We ran DFT (r2SCAN) on Sr$_2$Mo$_2$O$_5$ in C2/c and found that its site magnetic moment (max.) is 0.66 μB, its saturation magnetisation μ_0M_s is 0.00 T and its min(E$_{non}$-FM) − E$_{FM}$ is -14 meV per magnetic atom.
We ran r2SCAN+U on MnFe$_2$IrO$_6$ in Ibca (remark: the magnetic order is undecided) and found that its site magnetic moment (max.) is 3.91 μB, its saturation magnetisation μ_0M_s is 0.43 T and its min(E$_{non}$-FM) − E$_{FM}$ is -52 meV per magnetic atom.
We ran r2SCAN+U+rVV10 on CoSn$_2$O$_6$ in P$\bar{1}$ and found that its site magnetic moment (max.) is 1.05 μB, its saturation magnetisation μ_0M_s is 0.00 T and its min(E$_{non}$-FM) − E$_{FM}$ is -14 meV per magnetic atom.
When Li$_2$FeN$_2$ in Ibam is calculated with DFT (PBEsol), the site magnetic moment (max.) is 1.03 μB, the saturation magnetisation μ_0M_s is 0.00 T, the magnitude of the spin polarisation P at the Fermi energy is 0.00 % and the min(E$_{non}$-FM) − E$_{FM}$ is -36 meV per magnetic atom.